Calculated properties

Ga3AlP4 (I-42m), Al vacancy by r2SCAN with HSE06 band edges (remark: further charges may be stable) => photoluminescence linewidth at room temperature for recombination of a conduction-band electron with the defect in charge state -1 0.22 eV
cubic Sc2O3, silicon-for-oxygen substitution, in the growth that favours it most by r2SCAN with HSE06 band edges (remark: further charges may be stable) => defect formation energy of the +4 charge state for E_F at the valence band edge -9.63 eV, defect formation energy of the +3 charge state for E_F at the valence band edge -6.10 eV, defect formation energy of the +2 charge state for E_F at the valence band edge -2.37 eV, defect formation energy of the +1 charge state for E_F at the valence band edge 1.47 eV, defect formation energy of the 0 charge state for E_F at the valence band edge 4.90 eV, defect formation energy of the -1 charge state for E_F at the valence band edge 9.54 eV